First-principles data

Formula, Symmetry, System, Theory, Remark, Result
Al4 Co1 Mn1 Rh2, No. 107, -, DFT-PBEsol, -, electronic DOS in a window of about ±0.4 eV centered on the Fermi energy 0.481 states/eV per atom; spin polarization ratio near the Fermi energy -33.30 %; maximum spin magnetic moment on a single atom 1.805 Bohr magnetons; mixing energy relative to MnCo3Al4 and MnRh3Al4 in the P4/mmm structure 16.74 meV atom⁻¹
Ca1 O4 Ti2, No. 63, "phosphorus on the titanium site (P_Ti), 25% P", DFT-r2SCAN, -, electronic DOS in a window of about ±0.4 eV centered on the Fermi energy 0.246 states/eV per atom
Ga3NPAs, Cm, "Sb substituting for As (site 1 of 2), 1 in 6", DFT-r2SCAN, -, electronic DOS in a window of about ±0.4 eV centered on the Fermi energy 0.031 states/eV per atom
Co4 Mo1 Nb1, No. 166, "neutral cobalt on the niobium site (Co_Nb), 36-atom cell", HSE12s, -, electronic DOS in a window of about ±0.4 eV centered on the Fermi energy 0.328 states/eV per atom; spin polarization ratio near the Fermi energy 9.56 %; net spin magnetisation per cell 57.63 Bohr magnetons; maximum spin magnetic moment on a single atom 2.362 Bohr magnetons
Se10 Sn2 Ta1 Ti2, No. 156, -, rVV10, -, electronic DOS in a window of about ±0.4 eV centered on the Fermi energy 0.396 states/eV per atom
Cu7 Ni2, No. 189, -, WC, -, electronic DOS in a window of about ±0.4 eV centered on the Fermi energy 0.682 states/eV per atom
WC-type RuB, -, "zinc on the ruthenium site (Zn_Ru), 25% Zn", DFT-PBEsol, -, electronic DOS in a window of about ±0.4 eV centered on the Fermi energy 0.266 states/eV per atom
rock-salt YS, No. 225, -, DFT-r2SCAN, -, electronic DOS in a window of about ±0.4 eV centered on the Fermi energy 0.424 states/eV per atom
Ag4Cu, P4/mmm, -, DFT-PBEsol, -, electronic DOS in a window of about ±0.4 eV centered on the Fermi energy 0.268 states/eV per atom
Ag7 Au1 Hf2, No. 38, -, DFT (LDA), -, electronic DOS in a window of about ±0.4 eV centered on the Fermi energy 0.499 states/eV per atom; mixing energy relative to HfAu4 and HfAg4 in the I4/mmm structure 14.23 meV atom⁻¹
Au18 Pd14 Pt1, No. 12, -, HISS, -, electronic DOS in a window of about ±0.4 eV centered on the Fermi energy 0.343 states/eV per atom
Pd8 Rh1, No. 139, "neutral hydrogen interstitial (H_i), 27-atom cell", SCAN+rVV10, -, electronic DOS in a window of about ±0.4 eV centered on the Fermi energy 1.631 states/eV per atom
Al3 Nb2 Rh1, No. 194, -, r2SCAN+SOC, -, electronic DOS in a window of about ±0.4 eV centered on the Fermi energy 0.555 states/eV per atom
AlB2-type YB2, -, -, MS1, -, electronic DOS in a window of about ±0.4 eV centered on the Fermi energy 0.305 states/eV per atom
TiTaRu2, Cmmm, "neutral Ta vacancy (next to 8 Ru, 4 Ta and 2 Ti), 24-atom cell", DFT-r2SCAN, -, electronic DOS in a window of about ±0.4 eV centered on the Fermi energy 0.394 states/eV per atom
Au4 La2 Ni3, No. 69, -, WC, -, electronic DOS in a window of about ±0.4 eV centered on the Fermi energy 0.574 states/eV per atom
Ga2 Ge1 La1 Pt1, No. 42, -, DFT (LDA), -, electronic DOS in a window of about ±0.4 eV centered on the Fermi energy 0.355 states/eV per atom
Ir2 Np1 Si2, No. 129, "zinc on the silicon site (Zn_Si) (5-fold site), 25% Zn", DFT-PBEsol, not the ground state, electronic DOS in a window of about ±0.4 eV centered on the Fermi energy 1.648 states/eV per atom; spin polarization ratio near the Fermi energy 66.66 %; net spin magnetisation per cell 7.227 Bohr magnetons; maximum spin magnetic moment on a single atom 3.504 Bohr magnetons
Ge1 Sc3 Te2, No. 70, -, DFT-r2SCAN, -, electronic DOS in a window of about ±0.4 eV centered on the Fermi energy 0.422 states/eV per atom
NiAs-type SnCu, -, -, HISS, -, electronic DOS in a window of about ±0.4 eV centered on the Fermi energy 0.260 states/eV per atom
Ni6Ga8Al, R-3, -, DFT-r2SCAN, -, electronic DOS in a window of about ±0.4 eV centered on the Fermi energy 0.264 states/eV per atom
Ag2 Ga1 Ge1 Sr1, No. 107, -, DFT-HSE06, -, electronic DOS in a window of about ±0.4 eV centered on the Fermi energy 0.331 states/eV per atom
Ba2 Cu1 Sn4 Zn3, No. 21, "bismuth on the tin site (Bi_Sn) (site 1 of 3), 1 in 12", DFT-PBEsol, -, electronic DOS in a window of about ±0.4 eV centered on the Fermi energy 0.328 states/eV per atom
Co5 Fe4 Hf1 Zr2, No. 1, -, DFT-r2SCAN, -, electronic DOS in a window of about ±0.4 eV centered on the Fermi energy 0.779 states/eV per atom; spin polarization ratio near the Fermi energy -35.30 %; maximum spin magnetic moment on a single atom 2.747 Bohr magnetons; mixing energy relative to HfZr2Co9 and HfZr2Fe9 in the R-3m structure -98.91 meV atom⁻¹
In1 N1 Ti2, No. 194, "arsenic on the indium site (As_In), 25% As", DFT-r2SCAN, -, electronic DOS in a window of about ±0.4 eV centered on the Fermi energy 0.517 states/eV per atom
In3 Pd2, No. 164, "tin on the palladium site (Sn_Pd), 16.7% Sn", DFT-PBEsol, -, electronic DOS in a window of about ±0.4 eV centered on the Fermi energy 0.361 states/eV per atom
Ga8 Mn1 Y2, No. 65, "lanthanum on the yttrium site (La_Y), 1 in 6", DFT-r2SCAN, -, electronic DOS in a window of about ±0.4 eV centered on the Fermi energy 0.407 states/eV per atom; spin polarization ratio near the Fermi energy -16.89 %; net spin magnetisation per cell 7.877 Bohr magnetons; maximum spin magnetic moment on a single atom 3.155 Bohr magnetons
Ir2 Si2 Sr1, No. 139, "neutral iridium on the silicon site (Ir_Si), 45-atom cell", DFT-HSE06, -, electronic DOS in a window of about ±0.4 eV centered on the Fermi energy 0.285 states/eV per atom
Cu2 In3 Ir1, No. 12, -, DFT-r2SCAN, -, electronic DOS in a window of about ±0.4 eV centered on the Fermi energy 0.301 states/eV per atom
α-Ta2C, P-3m1, -, AM05, -, electronic DOS in a window of about ±0.4 eV centered on the Fermi energy 0.288 states/eV per atom
B1 Mn2, No. 140, "vanadium on the manganese site, 1 in 16", BLYP, -, electronic DOS in a window of about ±0.4 eV centered on the Fermi energy 0.975 states/eV per atom
As1 Rh1 Sr1, No. 198, -, DFT-HSE06, -, electronic DOS in a window of about ±0.4 eV centered on the Fermi energy 0.233 states/eV per atom